DFT results

| Crystal | Case | Theory | Remark | Infrared intensity (per cell, summed over both in-plane directions) [km/mol] |
|---|---|---|---|---|
| (101)-oriented alpha-cristobalite SiO2 with 4.9 Q3 Si-OH surface sites per nm² | band of the bend of OH bonded to Si (mixed with the Si-O stretch of OH bonded to Si; motion of the slab's own bonds; 3 modes per cell) at the reacting site after the step O-H* + HfBr4 → O-HfBr3* + HBr, cell covering 1.6 square nanometres | GGA-PBEsol | not checked against measurements; the product may have lower forms; less sure, as it couples to atoms that were held; rough, from few k-points | 640 |
| amorphous InGaZnO4 with a surface OH density of 6.9 nm⁻² | band of the bend of OH bonded to Ga and In (the higher in wavenumber of 2 such; one mode per cell) at the reacting site before the step O-H* + O-SiMe2(NMe2)* → (O)2SiMe2* + HNMe2 (earlier: SiMe2(NMe2)2 binds at O-H and loses NMe2 as HNMe2), cell covering 1.2 square nanometres | GGA-PBEsol | not checked against measurements; one small patch, and a learned potential made the glass; rough, from few k-points | 77 |